- aqueous cleavage of the Si-O bond of SiF-O at a corner of the cage Si4O6, whose other corners bear H (a cluster model of SiO2) by F⁻, 3 additional explicit waters, etchant concentration 1 mol/L, associative mechanism, alternative to the lowest-energy path located: PBE0-D3(BJ)/SMD//B3LYP-D4 (remark: this method missed its lab check) Δ‡G at 25 °C (greatest increase from the reactants or any preceding local minimum) 44.3 kJ mol⁻¹
- reaction Ge(GeH₃)F₂-GeH₃ + H2O (Ge-Ge cleavage, aqueous, Ge cluster model), in pure water, 3 extra waters treated explicitly, associative pathway other than the most favorable one found: r2SCAN-D4/SMD//B3LYP-D4 (remark: this method missed its lab check; ωB97M-V's barriers for Ge and SiGe are far above those from measured etch rates) Δ‡G at 25 °C (greatest increase from the reactants or any preceding local minimum) 137.4 kJ mol⁻¹
- the aqueous cleavage of the Ge-O bond of GeCl3-OGeH3 (a cluster model of GeO2) by F⁻, 3 further explicit waters, etchant at 1 mol/L, associative path: PBE0-D3(BJ)/SMD//B3LYP-D4 (remark: this method missed its lab check; rough, as its top isn't a saddle) Δ‡G at 25 °C (greatest increase from the reactants or any preceding local minimum) 45.9 kJ mol⁻¹, log10 of the Eyring rate constant per bond (s⁻¹) at 25 °C and 1 M etchant 4.7
- the aqueous cleavage of the Si-N bond of SiCl(OH)2-NHSiH3 (a cluster model of nitride with leftover Cl) by OH⁻, 3 further explicit waters, etchant at 1 mol/L, associative path: LC-ωPBE-D3(BJ)/SMD//B3LYP-D4 (remark: this method missed its lab check; a lower path may exist; ωB97M-V's Si-N barriers are far below those from measured etch rates) Δ‡G at 25 °C (greatest increase from the reactants or any preceding local minimum) 68.2 kJ mol⁻¹, log10 of the Eyring rate constant per bond (s⁻¹) at 25 °C and 1 M etchant 0.8